With DFT-PBEsol, we obtain for orthorhombic TaSn₂VO₈ in Immm, #71 a formation energy of -2.16 eV per atom.
Calculations on HfNb3C2P2 in P3m1 with RPA@r2SCAN yield a formation energy of -0.98 eV per atom.
With DFT-PBEsol, we obtain for MgRh4In3 in Cmmm a formation energy of -0.49 eV per atom.
With r2SCAN+SOC, we obtain for tetragonal InMgCu₂Ag₂Sc₂ in P4̄m2, #115 a formation energy of -0.27 eV per atom.
With SevenNet-l3i5 (machine-learned potential), we obtain for orthorhombic SnCdCs₂TeSe₃ in Cmc2₁, #36 a formation energy of -0.81 eV per atom.
With DFT-HSE06, we obtain for monoclinic SnHgLi₂S₂Te₂ in C2, #5 a formation energy of -0.69 eV per atom.
With SCAN, we obtain for tetragonal SrLi₂AsP in I4mm, #107 a formation energy of -0.97 eV per atom.
With DFT-PBEsol, we obtain for rhombohedral Hf₂MgN in R3̄m, #166 (relaxed from C2/m) a formation energy of -0.97 eV per atom.
With SevenNet-0 (machine-learned potential), we obtain for tetragonal NbNaCs₂OBr₅ in I4mm, #107 a formation energy of -1.69 eV per atom.
Calculations on tetragonal HgSnSe₂ in P4/mmm, #123 with DFT-PBEsol yield a formation energy of -0.29 eV per atom.
With r2SCAN+rVV10, we obtain for tetragonal Ga₂Sc₂YN₅ in I4/mmm, #139 (remark: doubtful: it includes the strain energy of another functional's geometry) a formation energy of -1.29 eV per atom.
Calculations on cubic PtFr₂F₆ in Fm3̄m, #225 with DFT-HSE06 yield a formation energy of -2.25 eV per atom.
With MS-B86bl, we obtain for tetragonal Sn₂LaBaO₆ in P4/mmm, #123 (remark: doubtful: it includes the strain energy of another functional's geometry) a formation energy of -2.10 eV per atom.
Calculations on rhombohedral TlAgO₂ in R3̄m, #166 with SevenNet-l3i5 (machine-learned potential) yield a formation energy of -0.48 eV per atom.
Calculations on Sc3Se2S2 in C2/m with MACE-MPA-0 (machine-learned potential) yield a formation energy of -1.83 eV per atom.
With MACE-MPA-0 (machine-learned potential), we obtain for orthorhombic Zn₆NiIr in Pmm2, #25 a formation energy of -0.19 eV per atom.
Calculations on Ti2CrIr2NiGa2 in P-4m2 with PET-OMat-S (machine-learned potential) yield a formation energy of -0.58 eV per atom.
With DFT (LDA), we obtain for Rb2CdTiO4 in I-4 a formation energy of -2.32 eV per atom.
With DFT (LDA), we obtain for monoclinic PbCu₂SeS₂ in Cc, #9 a formation energy of -0.23 eV per atom.
Calculations on orthorhombic CrTa₁₁ in Cmmm, #65 with MACE-MPA-0 (machine-learned potential) yield a formation energy of 0.03 eV per atom.
Calculations on tetragonal KFe₂Se₂ in I4/mmm, #139 with DFT-PBEsol yield a formation energy of -0.49 eV per atom.
With MACE-MPA-0 (machine-learned potential), we obtain for orthorhombic Au₂BaSiSe₄ in I222, #23 a formation energy of -0.74 eV per atom.
Calculations on trigonal Pt₂TiS₂Se₄ in P3m1, #156 with PET-OMat-S (machine-learned potential) (remark: doubtful: it includes the strain energy of another functional's geometry) yield a formation energy of -0.63 eV per atom.
Calculations on rhombohedral CuK₂Rb₃AsP in R3̄m, #166 (R3̄m atomic arrangement with 100% mixed pairs) with DFT-r2SCAN yield a formation energy of -0.41 eV per atom.